Boltzmann equation in r2SCAN, with Mg's mass set to 1 run on magnesium tetraboride (MgB4) in Pnma, orthorhombic, temperature: 300, grain: 20, mass of: Mg, mass: 1.0 finished: mean phonon thermal conductivity κph for 20 nm grains at 300 K from the Boltzmann transport equation with r2SCAN force constants and an altered mass for one atomic species = 12.46 W/mK